Calculations on Ca2CuRh3O8 in Cm with DFT (r2SCAN) yield a conduction-band effective mass of 7.80 m₀. With r2SCAN+U, we obtain for MoCaO$_3$ in P2$_1$/c a conduction-band effective mass of 2.40 m₀. Calculations on ordered Cs$_{0.5}$Rb$_{1.5}$WS$_4$ in P$\bar{3}$m1 with r2SCAN+rVV10 yield a conduction-band effective mass of 1.90 m₀. Calculations on C$_{13}$H$_9$ClO$_4$ in P2$_1$ with r2SCAN+rVV10 yield a conduction-band effective mass of 2.80 m₀. With r2SCAN+rVV10, we obtain for C$_7$H$_{13}$NO$_8$ in P2$_1$ a conduction-band effective mass of 8.60 m₀. Calculations on UBaRb$_2$Se$_4$ in P2/m with r2SCAN+rVV10 yield a conduction-band effective mass of 2.90 m₀. With r2SCAN+rVV10, we obtain for AuRbCl$_2$ in P6$_3$/mmc a conduction-band effective mass of 0.75 m₀. Calculations on Li3ErY2Te6 in C2/m with r2SCAN+rVV10 yield a conduction-band effective mass of 0.41 m₀.